First-principles data

DFT-PBEsol gives Cu on V's site in VSi2 [P6222] (remark: not checked against measurements) an E_f − E_f,min for Cu sites, V-rich limit bounded by zero native defect formation energy of 2.79 eV, an E_f − E_f,min for Cu sites, Si-rich limit bounded by zero native defect formation energy of 0.00 eV and an E_f − E_f,min for Cu sites at mid-range chemical potentials of 0.13 eV. HSE06 on r2SCAN geometries predicts that an O atom (bonded to 1 In and 3 Zn; 2.81 Å from the defect) (the lower in coupling of 2 such) at an O vacancy holding one H (charge -1; as H on metal; the missing O was bonded to 1 In and 3 Zn; nearest metals Zn at 1.8 Å, Zn at 2.2 Å, In at 2.3 Å, Zn at 2.5 Å and Zn at 3.1 Å) in non-crystalline In-Zn oxide of metal composition In:Zn = 1:5 (remark: such values missed their lab check; a learned potential made the glass; it may ionize in a larger cell; metals trap two of the electrons, and in HSE06 such forms are almost never as stable as charge +1; the sign means little, as η is near 1) has a C_Q(¹⁷O) of -3.53 MHz.